Simulation summary

When Li$_2$BaGeO$_4$ in I$\bar{4}$2m is calculated with PBEsol, the lowest zone-centre optic mode frequency (negative when imaginary) is 134.2 1/cm, the ⟨ε$_∞$⟩ is 3.452, the directionally averaged long-wavelength refractive index is 1.858 and the n$_e$ − n$_o$ is 0.023.
We ran r²SCAN-L on SnGeO$_3$ in R$\bar{3}$ (+2% strain applied along the [11$\bar{2}$0] axis) and found that its hole effective mass (harmonic mean over directions) is 0.553 mₑ.
When K$_2$Cd in P6/mmm (with the lattice vectors of K$_2$Ag) is calculated with HSE06, the calculated bandgap energy is 0.00 eV.
When BiAs$_7$Se$_{12}$ in Pm is calculated with r²SCAN+D3(BJ), the lattice parameter along the a axis is 11.33 Å, the lattice constant b is 3.755 Å, the unit cell dimension c is 11.93 Å, the ρ$_{calc}$ is 5.498 g/cc, the average nearest-neighbor distance ⟨d$_{NN}$⟩ is 2.455 Å and the β (conventional cell) is 90.87 °.
When IFCl$_2$ in P$\bar{1}$ is calculated with HSE06+D3(BJ), the K$_0$ is 10 GPa.
When Ag3TeO3F3 in R3 is calculated with PBEsol, the lowest zone-centre optic mode frequency (negative when imaginary) is 43.90 1/cm.
When ethenetetracarbonitrile in Pm$\bar{3}$m is calculated with rVV10, the formation energy is 0.34 eV atom⁻¹.
When VW4Ge3 in I4/mcm (+1.5% biaxial strain in the (001) plane) is calculated with PBEsol, the energy difference ΔE with respect to the unstrained lattice is 9.279 meV/atom and the half-trace of the in-plane stress tensor (compression negative) is 6.683 GPa.
We ran HSE06+BSE on BaLaBiZrO$_6$ in R3 (remark: doubtful) and found that its E$_b$ (lowest direct exciton) is 0.493 eV, its optical gap (lowest bright exciton) is 4.452 eV, its absorption edge at α = 10 μm⁻¹ is 4.316 eV, its reflectance R at λ = 589 nm is 15.07 % and its refractive index at a wavelength of 589 nm is 2.269.
We ran MACE-MPA-0 (machine-learned potential) on KNa$_2$PO$_4$ in I$\bar{4}$2m and found that its single-crystal elastic constant C44 is 30.57 GPa, its Poisson's ratio ν$_H$ in the Hill approximation is 0.282, its polycrystalline P-wave velocity is 5.407 km s⁻¹, its v$_t$ (polycrystal) is 2.980 km s⁻¹ and its Θ$_D$ (elastic) is 404.2 K.
When Ge$_5$Te$_6$ in R$\bar{3}$m (under biaxial strain of +2% in the (0001) plane, other dimensions fixed) is calculated with rev-vdW-DF2, the calculated bandgap energy is 0.00 eV.
We ran HSE06+D3 on lutetium sesquisulfide in R$\bar{3}$m (+2% isotropic strain within the (0001) plane) and found that its calculated minimum direct band gap is 3.600 eV, its hole effective mass (harmonic mean over directions) is 0.825 mₑ, its energy difference ΔE with respect to the unstrained lattice is 7.526 meV/atom and its half-trace of the in-plane stress tensor (compression negative) is 2.389 GPa.
When Sc$_4$PdNi$_3$ in R$\bar{3}$m is calculated with PBEsol, the formation energy is -0.59 eV atom⁻¹.
We ran HISS on ZrCrAs in Pnma (on the lattice of ZrCrP) and found that its calculated bandgap energy is 0.00 eV.
We ran vdW-DF-cx on Ba2CaTe3 in P-3m1 and found that its K$_0$ is 34 GPa.
When MgZn$_6$S$_6$Se in R3m (-2% isotropic strain within the (0001) plane) is calculated with r²SCAN, the lattice strain perpendicular to the (0001) planes is 1.303 %.
When Cu2Fe2TeO6 in C2/m is calculated with PET-OMat-S (machine-learned potential), the mean atomic volume is 12.1 Å3/atom.
When Ni$_5$Cu in P$\bar{6}$m2 is calculated with PBEsol, the K$_0$ is 217 GPa.
When Ag4B4TeSSe6 in P1 is calculated with BEEF-vdW, the formation energy is -0.04 eV atom⁻¹.
When CoPtNi2Al4 in P4mm is calculated with HSE03, the calculated bandgap energy is 0.00 eV.
When GaSeF in P63mc is calculated with TASK, the m$_e$* is 0.11 mₑ.
When Ba$_2$In$_5$Al$_3$ in P$\bar{4}$m2 (under biaxial strain of +1.5% in the (001) plane, other dimensions fixed) is calculated with MGGAC (remark: doubtful), the D(E) averaged from about 0.2 eV below to about 0.2 eV above E$_F$ is 0.257 states/eV per atom.
When cubic dimagnesium germanide is calculated with r²SCAN, the mean atomic volume is 21.4 Å3/atom.
We ran PBEsol on L12 FePd$_3$ in Pm$\bar{3}$m and found that its lattice parameter along the a axis is 3.831 Å, its ρ$_{calc}$ is 11.07 g/cc, its average nearest-neighbor distance ⟨d$_{NN}$⟩ is 2.709 Å, its minimum distance from Pd to its nearest neighbors is 2.709 Å and its first-shell Pd bond distance (max.) is 2.709 Å. In experiments on it, a = 3.854 Å (AuCu3 type, 296 K, partially ordered, 12% Pd on Fe sites, X-ray powder diffraction).